First-principles data

rock-salt SnAs [#225] by LDA -> elastic modulus C44 30.07 GPa
Sc3AlO6 [#8], on the lattice of Ga3AlO6 by PBE -> mean distance to the closest neighbouring atom 1.954 Å, mean first-shell distance at the Sc site 2.120 Å
WTaGeSi3 [#8] by PBEsol -> formation energy per atom -0.39 eV per atom
Au2AgSn [#12], at 0.5 GPa by PBE -> density of states within about 0.2 eV of the Fermi energy 0.274 states/eV per atom, mean Fermi speed 10.36 10⁵ m/s
Ge2Si [I-4m2], +2% biaxial strain in the (001) plane, other dimensions held by Tersoff (force field) -> wavenumber of the lowest-lying optical phonon at the Brillouin zone centre (negative if imaginary) 133.7 cm⁻¹
LaAlO3 [#156] by SevenNet-0+D3(BJ) (machine-learned potential) (remark: without LO-TO splitting) -> highest Γ-point phonon frequency 725 cm⁻¹
SrHfSi3O9 [P-6c2] by BLYP -> formation energy per atom -3.12 eV per atom
LaN [Fm-3m], on the lattice of PrN by PBE -> elastic modulus C44 60.04 GPa, Poisson's ratio from the Hill-averaged bulk and shear moduli 0.327, longitudinal sound speed in the polycrystalline material 6.146 km/s, aggregate shear-wave velocity V_S 3.117 km/s, Θ_D (elastic) 410.3 K [experiment: unstrained LaN (B1, Fm-3m): Debye temperature 300 K (calorimetric, computed per mole of metal atoms, not per mole of all atoms, low-temperature specific heat)]
Mg4SeTe3 [#156] by PBE -> mass per unit volume 3.575 g/cm3, mean distance to the closest neighbouring atom 2.727 Å, cell parameter a 4.519 Å, unit-cell parameter c 14.68 Å, average of the 4 shortest interatomic distances from the Mg site 2.765 Å
PbS, 2D slab by HSE06@PBE -> calculated E_g^dir 2.086 eV
W2Ni3Co3 [#38] by PBE -> density of states within about 0.2 eV of the Fermi energy 0.786 states/eV per atom
Cd4ZnS3Se2 [R3m] by MACE-MPA-0 (machine-learned potential) -> cell volume per atom 26.5 Å^3/atom